Crystal & Symmetry & Case & Theory & Volume [Å³/atom] \\
\hline
intermetallic SrMgLa$_{2}$ & Pmm2 & - & LDA & 33.0 \\
S$_{2}$Sb$_{2}$Se & R-3m & -2.25% isotropic strain within the (0001) plane & HSE06+D3 & 24.7 \\